Compound & System & Method & d_min(Fe–S), q = +1 [Å] & off-center distance of the Fe dopant, charge state +1 [Å] & d_min(Fe–S), q = 0 [Å] & off-center distance of the Fe dopant, charge state 0 [Å] & d_min(Fe–S), q = -1 [Å] & off-center distance of the Fe dopant, charge state -1 [Å] \\
\hline
zinc-blende ZnS & iron substituting for zinc (FeZn) & HSE06 & 2.29 & 0.03 & 2.35 & 0.02 & 2.33 & 0.01 \\